Simulation summary

In4AlGaN6 (Pm) by DFT (r2SCAN) → formation energy -0.37 eV/atom
CrRu2In (R-3m) by DFT (PBEsol) (remark: not the ground state) → transverse speed of sound in a polycrystal 2.840 km/s, elastic Debye temperature 389.6 K
GdHAt2 (P63/mmc) by rVV10 → lowest optical phonon at the zone centre (negative if imaginary) 13.26 cm⁻¹
Ru2CuAl (Fm-3m) by PET-OMat-S (machine-learned potential) (remark: without LO-TO splitting) → highest zone-center phonon frequency 316 cm-1
NiAuSn2 (P-3m1) by RPA@r²SCAN → formation energy -0.22 eV/atom
LaYCu2S4 (P-3m1), biaxial ε∥ = +1.5%, (11-20) plane by DFT (r2SCAN) (remark: without LO-TO splitting) → highest zone-center phonon frequency 417 cm-1
Na2Li2Zn2SeS3 (Cm) by DFT (r2SCAN) → shear modulus (Hill average) 25.60 GPa, Young's modulus (Hill average) 63.92 GPa, highest zone-centre vibration of the computed cell 462.9 cm⁻¹, energy of mixing from NaLiZnSe2 and NaLiZnS2 in the P3m1 structure 16.61 meV/atom, Poisson's ratio (Hill average) 0.249, longitudinal speed of sound in a polycrystal 4.869 km/s
LaFeRhSi2 (F222) by DFT (PBEsol) → volume 16.5 Å³/atom